## Ti, (11-20) film, about 9 Å thick
DFT-PBE results
work function: 3.21 eV

## hexagonal NbSi2 (0001), 10.9 Å slab
r2SCAN+rVV10 results
work function: 4.13 eV
expt.: NbSi2 (P6222): work function 4.2 eV

## Pd2GeSi (space group Pmc21), (010) surface, 12.3 Å film
DFT-PBEsol results
work function: 4.36 eV

## monoclinic Ni2GeSi (100) (space group P2_1, no. 4), 9.1 Å slab
DFT-r2SCAN results
work function: 4.69 eV

## Si2CGe (space group R3m), (11-20) surface, 5.1 Å film
DFT-PBEsol results
work function: 4.84 eV

## trigonal CSi7 (11-20) (space group P3m1, no. 156), 5.4 Å slab
DFT-PBEsol results
work function: 4.98 eV

## tetragonal Y3LaP4 (100) (space group I4/mmm, no. 139), 11.6 Å slab
DFT-PBE results
work function: 3.83 eV

## La, (0001) film, about 9 Å thick, with Sc for the outermost La
DFT-PBEsol results
work function: 3.35 eV

## cubic ReSTe (001) (space group F-43m, no. 216), 5.0 Å slab
DFT-PBEsol results
work function: 4.80 eV

## B2 RhFe (110) (space group Pm-3m, no. 221), 10.5 Å slab
DFT (LDA) results
work function: 5.21 eV

## tetragonal RhVHf2 (110) (space group P4/mmm, no. 123), 9.1 Å slab
DFT-PBEsol results
work function: 4.13 eV

## monoclinic Re2W5 (110) (space group C2/m, no. 12), 8.6 Å slab
DFT-PBEsol results
work function: 4.76 eV

## L12 Ti3Au (111), 13.9 Å slab
DFT-PBEsol results
work function: 4.36 eV

## trigonal Mo2Nb (10-10) (space group P-3m1, no. 164), 7.9 Å slab
DFT-PBE results
remark: doubtful: the cells may differ in a second way, such as a distortion that only some of them made, so their differences needn't come from the stated change
work function: 4.19 eV

## orthorhombic Al2Ba3Si2 (100) (space group Immm, no. 71), 10.6 Å slab
PBE+D3(BJ) results
work function: 2.95 eV

## AlInCdS4, neutral In-on-S antisite (next to 3 Al) in a sheet, 28-site supercell
DFT-PBE results
remark: doubtful
work function: 4.11 eV

## trigonal HfSeTe (space group P3m1, no. 156), freestanding sheet, 1L nanosheet
DFT (LDA) results
work function: 5.02 eV

## WC-type WN (11-20), 5.7 Å slab
DFT-r2SCAN results
work function: 4.53 eV
expt.: WN (phase not stated): work function 5 eV (capacitor top electrode material)

## ZrS (space group P4/nmm), (001) surface, 21.4 Å film
DFT (LDA) results
work function: 3.60 eV

## rhombohedral In4AuIr (11-20) (space group R-3m, no. 166), 4.6 Å slab
DFT-PBE results
work function: 4.07 eV

## tetrataenite (FeNi), (101) surface, 6.2 Å slab
DFT (LDA) results
work function: 5.03 eV

## layered LiCoO2 (space group R-3m), (11-20) surface, 5.6 Å film
DFT-PBEsol results
work function: 4.36 eV
expt.: LiCoO2 (R-3m): work function 4.36 eV (p-type)

## C40 TaSi2 (0001), 13.1 Å slab
vdW-DF-cx results
work function: 4.34 eV
expt.: TaSi2 (P6222): work function 4.71 eV (298 K)

## Al9Rh2, thin (001)-oriented layer, ca. 9 Å thick, outermost aluminum exchanged for platinum
DFT-r2SCAN results
work function: 4.57 eV

## hexagonal CoSe (10-10) (space group P6_3/mmc, no. 194), 12.3 Å slab
DFT-PBEsol results
work function: 4.92 eV

## orthorhombic NiCoRu2 (110) (space group Pmmm, no. 47), 4.2 Å slab
DFT-PBEsol results
work function: 5.24 eV

## orthorhombic SnSi2CGe2 (010) (space group Imm2, no. 44), 3.8 Å slab
DFT-PBEsol results
work function: 4.57 eV

## HfPdSi, (001) film, about 11 Å thick, with Ta for the outermost Si
DFT-PBEsol results
work function: 3.87 eV

## TaNbP4 (space group Cm), (010) surface, 9.7 Å film
revTPSS results
work function: 4.42 eV

## L10 PtNi (110) (space group P4/mmm, no. 123), 11.5 Å slab
DFT (LDA) results
work function: 5.51 eV

## tetragonal In4CuAg (100) (space group I422, no. 97), 10.2 Å slab
DFT-PBEsol results
work function: 4.04 eV

## orthorhombic WGeSi (100) (space group Ibam, no. 72), 4.0 Å slab
DFT-PBEsol results
work function: 4.82 eV